Computed values

We ran r2SCAN on GeTe (space group P63mc) (remark: doubtful: it includes the strain energy of another functional's geometry) and found that its total energy with respect to the NaCl-type structure is 132.0 meV/atom.